GGA-PBEsol predicts that In substituting for B in CuBO2 (I-42d) (1 in 10) (remark: doubtful: the result may have an error that comes from the set-up or the analysis) has a theoretical maximum bandgap in the neighbourhood of the Fermi energy of 0.353 eV.